- C$_6$H$_6$ adsorbed on Rh(111) with a precoverage of 7.9 CO nm⁻², in-plane cell area 1.01 nm²: optB88-vdW//rev-vdW-DF2 (remark: the same calculation in rev-vdW-DF2 missed its lab check on clean surfaces; an adsorbed state may be short-lived) adsorption energy relative to that on the clean surface (positive = destabilized) 0.58 eV
- SiHCl$_2$_ad on the Si termination of tetragonal MoSi$_2$(112) already bearing O adatoms at an areal density of 12.1 nm⁻², in-plane cell area 1.24 nm²: rev-vdW-DF2 (remark: this method missed its lab check on clean surfaces; the surface itself rearranges; an adsorbed state may be short-lived; the layer has a lower arrangement that the search missed; may include a further rebuilding of the surface) adsorption energy relative to that on the clean surface (positive = destabilized) 0.71 eV
- NH3 adsorbed on Ir(111) precovered with 1.9 (EtCp) per nm², 1.61 nm² cell: RPBE//rev-vdW-DF2 (remark: the same calculation in rev-vdW-DF2 missed its lab check on clean surfaces; the clean surface's cell may differ in width) adsorption energy relative to that on the clean surface (positive = destabilized) 0.46 eV
- HCl on Co/Si-terminated CoSi(100) with 8.5 preadsorbed Cl atoms/nm², in-plane cell area 1.17 nm²: optB88-vdW//rev-vdW-DF2 (remark: the same calculation in rev-vdW-DF2 missed its lab check on clean surfaces; the surface itself rearranges; it binds differently on the clean surface) adsorption energy relative to that on the clean surface (positive = destabilized) 0.20 eV
- Mo(C$_6$H$_6$)(CO) adsorbed on O-precovered Mo(110) with 8.0 O atoms per nm², in-plane cell area 1.12 nm²: r2SCAN+rVV10//rev-vdW-DF2 (remark: the same calculation in rev-vdW-DF2 missed its lab check on clean surfaces; the layer rearranges into a higher form than its reference, and a lower one may exist; close to its periodic image, so may depend on the cell's size; it binds differently on the clean surface) adsorption energy relative to that on the clean surface (positive = destabilized) 1.52 eV
- Ni(CH2CHCH2)Cp adsorbed on Ni/Si-terminated NiSi(111) precovered with 13.0 Si per nm², 1.16 nm² cell: optB88-vdW//rev-vdW-DF2 (remark: the same calculation in rev-vdW-DF2 missed its lab check on clean surfaces; it binds differently on the clean surface) adsorption energy relative to that on the clean surface (positive = destabilized) 1.28 eV
- dmap adsorbed on Al-terminated θ-CuAl2(001) precovered with 2.7 dmap per nm², 1.83 nm² cell, dmap: 1-dimethylamino-2-propoxide: rev-vdW-DF2 (remark: this method missed its lab check on clean surfaces; the surface itself rearranges; the layer rearranges into a higher form than its reference, and a lower one may exist; the search may have missed a lower arrangement of the layer; the clean surface's cell may differ in width) adsorption energy relative to that on the clean surface (positive = destabilized) 2.11 eV
- H$_2$O adsorbed on a (0001) ruthenium surface already carrying 1.9 ethylcyclopentadienyl ligands per square nanometer, in-plane cell area 1.59 nm²: rev-vdW-DF2 (remark: this method missed its lab check on clean surfaces; the clean surface's cell may differ in width) adsorption energy relative to that on the clean surface (positive = destabilized) 0.13 eV